Calculated properties

Crystal, Symmetry, Case, Method, Result
Nb3Ru, Pm-3n, -, SCAN+rVV10, density of states within about 0.2 eV of the Fermi level 0.656 states/eV per atom; energy relative to the P4/mmm structure -1.70 meV/atom
CoB, Pnma, applied [001]–[010] shear of +1.5%, GGA-PBEsol, density of states within about 0.2 eV of the Fermi level 0.196 states/eV per atom; energy relative to the unstrained cell 1.171 meV/atom; shear stress 3.307 GPa